Calculated properties

DFT-PBEsol predicts that InAl2N3 (I-4m2) (-3% uniaxial strain along [110]) has a volume of 12 Å³/atom.

DFT-PBEsol gives CdZr2Au3 (P4/mmm) an energy of formation of -0.5 eV/atom.